triclinic C2H8NNaO6P2 in P-1, #2
functional: DFT-HSE06
computed layer band gap: 6.21 eV

rhombohedral ordered Hf0.75Zr0.25S2 in R-3m, #166
functional: r²SCAN+rVV10
computed layer band gap: 1.56 eV
computed layer band gap with spin-orbit coupling: 1.50 eV

trigonal Bi2Sn2Te5 in P-3m1, #164
functional: r²SCAN+rVV10
computed layer band gap: 0.71 eV
computed layer least direct gap: 0.75 eV
computed layer band gap with spin-orbit coupling: 0.09 eV

CoCrCl6 in C2
functional: DFT-HSE06
computed layer band gap: 3.49 eV

monoclinic MnTaSe4 in P2/m, #10
functional: r²SCAN+rVV10
computed layer band gap: 0.00 eV

HfTeSe4 in P2/m
functional: r²SCAN+rVV10
computed layer band gap: 1.23 eV
computed layer band gap with spin-orbit coupling: 1.09 eV

monoclinic BiScIn2S6 in P21/m, #11
functional: DFT-HSE06
computed layer band gap: 0.83 eV

Mg2MnBr6 in P-31m
functional: r²SCAN+U+rVV10
computed layer band gap: 4.32 eV
computed layer least direct gap within one spin: 4.89 eV

PtO2 in R-3m
functional: r²SCAN+rVV10
computed layer band gap: 2.13 eV
computed layer least direct gap: 2.61 eV
computed layer band gap with spin-orbit coupling: 2.14 eV

monoclinic Lu(NO3)(OH)2 in P21, #4
functional: DFT-HSE06
computed layer band gap: 5.92 eV

monoclinic Pb2CdO2Br2 in C2/m, #12
functional: r²SCAN+rVV10
computed layer band gap: 3.42 eV
computed layer band gap with spin-orbit coupling: 3.15 eV

monoclinic PtTiF6 in C2/m, #12
functional: DFT-HSE06
computed layer band gap: 3.36 eV

Mg3In2F8 in C2/m
functional: DFT-HSE06
computed layer band gap: 4.90 eV

trigonal MnCr2O8 in P-3, #147
functional: DFT-HSE06
computed layer band gap: 2.94 eV

Sr2CaRh in Cmcm
functional: r²SCAN+rVV10
computed layer band gap: 0.00 eV

monoclinic C4H10CuIN2 in C2/m, #12
functional: DFT-HSE06
computed layer band gap: 3.35 eV

orthorhombic NiVTe5 in Cmcm, #63
functional: r²SCAN+rVV10
computed layer band gap: 0.00 eV

monoclinic ordered Hf0.5Ti0.5Se2 in C2/m, #12
functional: DFT-HSE06
computed layer band gap: 0.60 eV

triclinic LiPd(IO3)4 in P-1, #2
functional: DFT-HSE06
computed layer band gap: 2.43 eV

triclinic C10H16CaCuO10 in P-1, #2
functional: DFT-HSE06
computed layer band gap: 4.18 eV

triclinic C8H7CdFO6 in P-1, #2
functional: DFT-HSE06
computed layer band gap: 4.99 eV

trigonal Pt2GaTe3 in P-3m1, #164
functional: DFT-HSE06
computed layer band gap: 0.87 eV

rhombohedral PbAc2Br2 in R-3m, #166
functional: DFT-HSE06
computed layer band gap: 0.82 eV

rhombohedral PbBi2Se4 in R-3m, #166
functional: DFT-HSE06
computed layer band gap: 1.38 eV